Simulation summary

Task: estimate the the Bethe-Salpeter equation (on r2SCAN's bands) result for NdBrF<sub>2</sub> [R-3m].
Answer: binding energy of the lowest singlet exciton by the Bethe-Salpeter equation 0.995 eV, height of the lowest singlet exciton above the lowest triplet 220.7 meV, best-polarised oscillator strength of the first bright exciton 10.8 per nm³, total oscillator strength of the first bright exciton 7.17 per nm³, separation of the lowest singlet from the first that isn't dark 0.000 meV and height of the first bright exciton above the lowest singlet 0.000 meV